DFT results

Ag2 Pd1 Sc3 [P4/mmm, No. 123]
functional: revTPSS
electronic DOS in a window of about ±0.4 eV centered on the Fermi energy: 0.879 states/eV per atom

Ni2Pd2CuAg [P-1]
functional: MACE-MPA-0 (machine-learned potential)
E_mix (ref. Pd4CuAg and Ni4CuAg, both C2/m): 9.877 meV/atom

Se4 V5 [I4/m, No. 87], (101) slab, 6.2 Å slab
functional: DFT (r2SCAN)
E_surf: 1.26 J/m^2

Br5 Cl1 Li4 Rb2 [C2, No. 5]
functional: DFT (r2SCAN)
volume: 26.9 Å3/atom

Cu1 O2 Rb5 Te1 [P4/mmm, No. 123]
functional: hybrid DFT (HSE06)
median optical excitation energy: 7.071 eV

La4 Mg3 Sc1 [P4/mmm, No. 123], (110) slab, 5.5 Å slab
functional: hybrid DFT (HSE06)
electronic DOS in a window of about ±0.2 eV centered on the Fermi energy: 1.219 states/eV per atom

Mo3 Nb5 [P4/mmm, No. 123]
functional: hybrid DFT (HSE06)
electronic DOS in a window of about ±0.4 eV centered on the Fermi energy: 0.756 states/eV per atom

ScAlO3 perovskite, Ni atom occupying an Al lattice site, on 1 of 8 sublattice sites
functional: DFT (r2SCAN)
total spin magnetic moment of the cell: 1 μ_B
max. atomic spin moment m_s: 0.857 μ_B

ordered MgS0.2Te0.2Se0.6 [Cm, No. 8]
functional: DFT (PBEsol)
heat of formation: -1.16 eV/atom

ordered ZrIn0.5Al0.5 [I-4m2, No. 119], Ti atom occupying a Zr lattice site (site 1 of 2), on 1 of 18 sublattice sites
functional: TM
electronic DOS in a window of about ±0.4 eV centered on the Fermi energy: 0.635 states/eV per atom

ordered Sr0.75Ca0.25Al2 [R3m, No. 160], Ba atom occupying a Sr lattice site (next to 12 Al, 3 Ca and 1 Sr), on 1 of 12 sublattice sites
functional: r2SCAN+SOC
remark: doubtful
energy of substitution: 0.31 eV

Ga6 P5 Sb1 [Cm, No. 8], (010) slab, 11.7 Å slab
functional: hybrid DFT (HSE06)
average nearest-neighbor distance: 2.325 Å
height difference between the highest and lowest nuclei in the film: 10.34 Å
closest atom–atom distance: 2.217 Å